Simulation summary

Task: estimate the PBEsol, harmonic result for K4Ti2Ta2O11 (space group R-3m) (element: Ti).
Answer: lowest non-acoustic phonon frequency at Γ using the PBEsol functional (negative values denote imaginary modes) -35 cm^-1, PBEsol wavenumber of the highest mode at q = 0 with no LO-TO correction 924 cm^-1, min ω_ph(q) over cell-doubling q (PBEsol, < 0 if imaginary) -16 cm^-1, most negative imaginary-mode wavenumber calculated with the PBEsol functional (0 if none) -35 cm^-1 and ω_max (PBEsol phonons) 968 cm^-1

Q: What does DFT-HSE06 give for BaPbSi2O6 (space group Cmcm)?
A: The calculated E_gap is 5.14 eV.